{"compound": "PbSi4C", "space_group": "Imm2", "system": "-3.6% uniaxial strain along [010], other dimensions held", "method": "DFT (PBEsol)", "near-Fermi-level density of states (DOS, window half-width ≈ 0.2 eV) [states/eV per atom]": 0.277, "uniaxial stress (tension positive) [GPa]": -6.436}
{"compound": "Ca2PdAl3", "space_group": "R-3m", "method": "r2SCAN meta-GGA", "near-Fermi-level density of states (DOS, window half-width ≈ 0.2 eV) [states/eV per atom]": 0.448, "Drude plasma energy ħω_p averaged over directions [eV]": 5.041, "intraband plasma frequency ω_p (E ∥ ab) [eV]": 5.197, "free-carrier plasma energy in the c direction [eV]": 4.713, "direction-averaged resistivity scaling figure of merit (ρ_0λ) [10⁻¹⁶ Ω m²]": 13.79, "in-plane ρ_0 × λ (⊥ c) [10⁻¹⁶ Ω m²]": 13.29}
{"compound": "ZnNiCu", "space_group": "Imma", "system": "on the lattice of MgNiCu", "method": "r2SCAN meta-GGA", "near-Fermi-level density of states (DOS, window half-width ≈ 0.2 eV) [states/eV per atom]": 0.632, "Drude plasma energy ħω_p averaged over directions [eV]": 5.447, "direction-averaged resistivity scaling figure of merit (ρ_0λ) [10⁻¹⁶ Ω m²]": 8.457}
{"compound": "RhCuAl6", "space_group": "Fm-3m", "method": "DFT (PBEsol)", "remark": "doubtful", "near-Fermi-level density of states (DOS, window half-width ≈ 0.2 eV) [states/eV per atom]": 0.387}
{"compound": "Ca3Ag", "space_group": "P-6m2", "system": "on the lattice of Ca3Mg", "method": "LDA (VWN)", "near-Fermi-level density of states (DOS, window half-width ≈ 0.2 eV) [states/eV per atom]": 0.871, "avg. Fermi velocity v_F [10⁵ m/s]": 3.735}
{"compound": "BaGeN2", "space_group": "P4/nmm", "method": "r2SCAN meta-GGA", "near-Fermi-level density of states (DOS, window half-width ≈ 0.2 eV) [states/eV per atom]": 0.233}
{"compound": "TaPt", "space_group": "P4/mmm", "method": "PBEsol+SOC", "near-Fermi-level density of states (DOS, window half-width ≈ 0.2 eV) [states/eV per atom]": 0.564}
{"compound": "YAu2Si2", "space_group": "I4/mmm", "method": "DFT-LDA", "near-Fermi-level density of states (DOS, window half-width ≈ 0.2 eV) [states/eV per atom]": 0.240}
{"compound": "WMoRu2", "space_group": "Pmmm", "method": "DFT-LDA", "near-Fermi-level density of states (DOS, window half-width ≈ 0.2 eV) [states/eV per atom]": 1.025, "avg. Fermi velocity v_F [10⁵ m/s]": 4.935}
{"compound": "MgAgAl4", "space_group": "C2/m", "system": "+2.4% biaxial strain in the (001) plane, other dimensions held", "method": "DFT (PBEsol)", "near-Fermi-level density of states (DOS, window half-width ≈ 0.2 eV) [states/eV per atom]": 0.383, "strain energy [meV/atom]": 10.02, "mean biaxial stress (tension positive) [GPa]": 3.611}
{"compound": "YRh2Sn", "space_group": "I4/mmm", "system": "+1.5% shear strain between [110] and [001]", "method": "r2SCAN+D3(BJ)", "near-Fermi-level density of states (DOS, window half-width ≈ 0.2 eV) [states/eV per atom]": 0.357, "avg. Fermi velocity v_F [10⁵ m/s]": 5.903, "strain energy [meV/atom]": 0.896, "τ [GPa]": 1.078}
{"compound": "CaCdGe", "space_group": "P4/nmm", "method": "optPBE-vdW", "near-Fermi-level density of states (DOS, window half-width ≈ 0.2 eV) [states/eV per atom]": 0.206}